Computed values

substrate-free HfO2 film with a thickness of 5 cation layers, cut parallel to the (111) plane of the polar Pca21 crystal, polar axis c, with 1 × (O replaced by 2 Cl) on each face per 45 Å² cell by r2SCAN+rVV10 (remark: not checked against measurements) → mean bond length of O bound to 3 cations (at the polarization's positive face) 2.12 Å, mean Bader charge of O bound to 3 cations (at the polarization's positive face) -1.32 e, mean bond length of O bound to 4 cations (at the polarization's positive face) 2.18 Å, mean Bader charge of O bound to 4 cations (at the polarization's positive face) -1.36 e